Q: What does r2SCAN with HSE06 band edges give for an O vacancy in barium zinc oxide Ba2ZnO3 (C2/c) (reduced coordinates (0, 0.0, 0.25), position 4e) (remark: further charges may be stable)?
A: The unpaired-electron count n_unp at a net charge of +2 is 0.00, the unpaired-electron count n_unp at a net charge of +1 is 1 and the unpaired-electron count n_unp at a net charge of 0 is 0.00.

Task: estimate the HSE06 hybrid DFT result for substitutional F on the Te site in magnesium indium aluminum telluride MgInAlTe4 (I-4) (remark: further charges may be stable).
Answer: (+/-) charge transition level above the VBM 1.15 eV and (+/-) charge transition level below the CBM 1.03 eV

Q: What does r2SCAN meta-GGA give for WFe2 Laves phase(10-10) surface (top layer half a plane of Fe, then 2 Fe and W2Fe)?
A: The site-projected magnetic moment of the outermost Fe atoms is 3.04 μB.

Q: What does r2SCAN with HSE06 band edges give for interstitial Co in CoBO3 (R-3c) (in equilibrium with the phases into which the crystal would decompose) (remark: further charges may be stable)?
A: The defect formation enthalpy with the Fermi energy at midgap is 5.64 eV.

Task: estimate the r2SCAN meta-GGA result for the (001) surface plane of Ca-Pd-Al compound CaPdAl (Pbcm) (top layer half a plane of Al, then CaPd).
Answer: E_vac − E_F 3.57 eV

Q: What does r2SCAN+rVV10 give for Fe3GeTe2 (P63/mmc)?
A: The calculated SOC-corrected band gap is 0.00 eV.

Q: What does HSE06 hybrid DFT give for marcasite-type RuAs2(110) surface (top layer As, then As and 2 Ru, from the bulk band edges)?
A: The E_vac − E_CBM is 4.71 eV.

Task: estimate the HSE06 hybrid DFT result for interstitial Rb in RbKS (Pnma).
Answer: (+/0) charge transition level above the VBM 3.33 eV and (+/0) charge transition level below the CBM 0.07 eV

Q: What does PBE0 give for the Ti–Ca complex (Ti(Hf)–Ca(Hf)) in baddeleyite-type HfO2?
A: The (2-/3-) charge transition level above the VBM is 4.77 eV.

Q: What does r2SCAN meta-GGA give for the (100) surface of Sr2Ge3O8 (C2/m) (ending in Sr over O)?
A: The displacement of surface strontium atoms away from the middle of the slab is -0.28 Å.

Task: estimate the r2SCAN meta-GGA result for a neutral S vacancy in Sr2SnS3F2 (Pnma) (site 8d at 0.26 0.63 -0.01, S-rich).
Answer: formation enthalpy 1.28 eV

Q: What does r2SCAN meta-GGA give for the (112) surface of Sr2MgAu4Al3 (P-4m2) (ending in Al over Au)?
A: The displacement of surface aluminum atoms away from the middle of the slab is -0.13 Å.